First-principles data

## Tl2ThBr6 [P21/c]
HSE06 hybrid DFT results
computed direct gap E$_{g}$^dir: 4.63 eV
computed band-gap energy (incl. SOC): 4.27 eV

## AgInSeS [I2$_{1}$2$_{1}$2$_{1}$, #24]
r2SCANh results
average volume per atom: 26.1 A^3/atom

## CsSrMnCrN$_{4}$ [P2$_{1}$/m, #11]
r2SCAN meta-GGA results
bulk modulus K: 51 GPa

## Ta$_{3}$CuGe$_{2}$C [Fd$\bar{3}$m, #227]
r2SCAN meta-GGA results
bulk modulus K: 203 GPa

## In2SnO5 [C2/c]
HSE06 hybrid DFT results
computed band gap: 3.00 eV

## ScHf$_{6}$Sn$_{2}$N$_{6}$ [P$\bar{3}$m1, #164]
r2SCAN meta-GGA results
ρ: 11.49 g cm⁻³
energy relative to competing phases: 67 meV atom⁻¹
energy of cohesion: 6.73 eV/atom
electronic density of states at the Fermi level N(E$_{F}$): 0.23 per eV per atom

## half-Heusler YPtSb, (210) face
r2SCAN+rVV10 results
E$_{surf}$: 1.52 J/m2

## Ta3Re4Al [I4/mmm], (112) surface
DFT (PBEsol) results
E$_{surf}$: 3.45 J/m2

## Sr8La4Cu3O6N6 [Immm]
r2SCAN meta-GGA results
formation energy from the elements: -1.86 eV/atom

## WRe [P2$_{1}$/m, #11], no spin
r2SCAN meta-GGA results
ρ: 20.00 g cm⁻³
energy of cohesion: 7.70 eV/atom
electronic density of states at the Fermi level N(E$_{F}$): 0.558 per eV per atom

## VNi$_{2}$Be [P4/mmm, #123]
r2SCAN meta-GGA results
formation energy from the elements: -0.34 eV/atom

## W7Tc5Zn2Si22 [Cmmm]
r2SCAN meta-GGA results
shear modulus μ: 186 GPa
elastic modulus: 438 GPa